Simulation summary

## TiAl2 (Cmmm), -1% uniaxial strain along [010]
DFT (PBE) results
density of states N(E) averaged over approximately EF ± 0.2 eV: 0.447 states/eV per atom
strain energy per atom: 0.895 meV atom⁻¹
uniaxial stress (+ tensile, − compressive): -1.788 GPa

## TiReS2Se2 (P-6m2, #187)
DFT (LDA) results
density of states N(E) averaged over approximately EF ± 0.2 eV: 0.585 states/eV per atom

## Hf3Se4Te2 (P3m1, #156)
rVV10 results
density of states N(E) averaged over approximately EF ± 0.2 eV: 0.159 states/eV per atom

## Ag5CuSn2 (Pm, #6), uniaxial strain ε = +1.5% along [100]
DFT (PBE) results
density of states N(E) averaged over approximately EF ± 0.2 eV: 0.295 states/eV per atom
strain energy per atom: 0.897 meV atom⁻¹
uniaxial stress (+ tensile, − compressive): 0.946 GPa

## rock-salt TiC (Fm-3m)
revPBE results
density of states N(E) averaged over approximately EF ± 0.2 eV: 0.147 states/eV per atom

## Sc2Al2C2Si (R3m, #160)
DFT (LDA) results
density of states N(E) averaged over approximately EF ± 0.2 eV: 0.546 states/eV per atom

## PbSi3C2Ge2 (P3m1, #156)
PBEsol+D3 results
density of states N(E) averaged over approximately EF ± 0.2 eV: 0.178 states/eV per atom

## Fe3NiB4 (Pm, #6)
DFT (PBEsol) results
density of states N(E) averaged over approximately EF ± 0.2 eV: 0.589 states/eV per atom
spin polarisation of the electronic states near the Fermi level: -65.49 %
largest local magnetic moment (spin contribution): 0.891 μ_B

## HFeSe2 (Pnnm, #58), (001) biaxial strain, ε = +0.8%
DFT (PBEsol) results
density of states N(E) averaged over approximately EF ± 0.2 eV: 0.471 states/eV per atom
spin polarisation of the electronic states near the Fermi level: 4.31 %
largest local magnetic moment (spin contribution): 0.732 μ_B
strain energy per atom: 1.143 meV atom⁻¹
average in-plane normal stress (+ tensile, − compressive): 1.644 GPa

## TiWN2 (R-3m, #166)
DFT (LDA) results
density of states N(E) averaged over approximately EF ± 0.2 eV: 0.523 states/eV per atom
average electron speed at the Fermi level: 6.055 10⁵ m/s

## NbSbCl (P3m1)
vdW-DF2 results
density of states N(E) averaged over approximately EF ± 0.2 eV: 0.750 states/eV per atom
average electron speed at the Fermi level: 3.394 10⁵ m/s

## La2SbO2 (I4/mmm, #139)
WC results
density of states N(E) averaged over approximately EF ± 0.2 eV: 0.177 states/eV per atom

## NbWO4 (Cmmm, #65)
DFT (LDA) results
density of states N(E) averaged over approximately EF ± 0.2 eV: 0.493 states/eV per atom

## Ti2Mo2CN3 (P3m1), -1.5% uniaxial strain along [0001]
rev-vdW-DF2 results
remark: doubtful
density of states N(E) averaged over approximately EF ± 0.2 eV: 0.647 states/eV per atom
spin polarisation of the electronic states near the Fermi level: -9.49 %
largest local magnetic moment (spin contribution): 0.354 μ_B

## MoReS3Se (P3m1), -1.5% biaxial strain in the (0001) plane, other dimensions held
optB88-vdW results
density of states N(E) averaged over approximately EF ± 0.2 eV: 0.348 states/eV per atom

## AlB3As4 (Imm2, #44)
DFT (LDA) results
remark: doubtful
density of states N(E) averaged over approximately EF ± 0.2 eV: 0.050 states/eV per atom